Computed values

r2SCAN on HSE06 geometries gives the hydrogen–niobium complex (H_i–Nb_Hf) in monoclinic HfO2 in P2_1/c (charge +1, spin 1/2, about C1 symmetry, nucleus: O with 1 Nb at 2.15 Å and 3 Hf at 2.16 to 2.24 Å, 2.15 Å from the atom with the most spin) a quadrupolar coupling constant χ of oxygen-17 of 0.99 MHz and a net spin within the atom's Voronoi cell of 0.022 electrons.